Computed values

trigonal ZnGeS2 (P3m1, #156)
functional: r²SCAN
shear modulus: 29 GPa
Young's modulus: 74 GPa